DFT results

* Pb2SnS3 [Immm], (100) surface, 8.3 Å film: DFT (r2SCAN) γ_surf 0.20 J m-2
* Fe2NiGa [P4/mmm]: DFT (r2SCAN) DOS within ~0.4 eV of E_F 0.609 states/eV per atom, spin polarization ratio near the Fermi energy -46.92 %, arithmetic mean of the Voigt and Reuss shear moduli 50.82 GPa, E_Hill 138.1 GPa, C11 187.0 GPa, C12 173.5 GPa
* MgHgS2 [Pna21]: hybrid DFT (HSE06) cell volume per atom 24.2 Å3/atom
* ordered Ba0.25Ca0.75Se (110) surface [P4/mmm, no. 123], 6.1 Å slab: hybrid DFT (HSE06) calculated minimum direct band gap 3.089 eV
* MoAlSb (100) surface [I4mm, no. 107], 5.2 Å slab: hybrid DFT (HSE06) calculated energy band gap 0.00 eV
* Nb2Co2GaBi [I-42d, no. 122], neutral Nb-on-Ga antisite defect, 24-site supercell: vdW-DF (remark: doubtful: the moment doesn't fit the electron count, so bands are partly filled on this k-mesh) calculated energy separation between the highest filled and lowest empty states 0.000 eV
* CsCl-type CoSi [Pm-3m], Pd substituting for Co, 1 in 16: PBEsol+DMFT max. long-lived d moment (PM state) 0.271 μ_B, largest instantaneous d-shell magnetic moment 1.324 μ_B
* Pb4Sn4S4Te3Se [Cm, no. 8]: DFT (r2SCAN) (remark: doubtful: the cell and its end members may not have kept one structure) mixing energy relative to PbSnSSe and PbSnSTe in the R-3m structure -1.069 meV per atom
* ordered Sn0.5Si0.5N [Ima2, no. 46]: DFT (LDA) (remark: doubtful: it includes the strain energy of another functional's geometry) E_f -0.74 eV per atom
* Pd3In (311) surface [Pm-3m, no. 221], 3.6 Å slab: vdW-DF-C09 calculated energy band gap 0.00 eV
* Ag8Sb [I4/mmm], (100) surface, 17.4 Å film: DFT (LDA) (remark: doubtful: it includes the strain energy of another functional's geometry) γ_surf 1.33 J m-2
* TaPd2 [Immm], Hf substituting for Ta, 1 in 9: optB88-vdW DOS within ~0.4 eV of E_F 0.589 states/eV per atom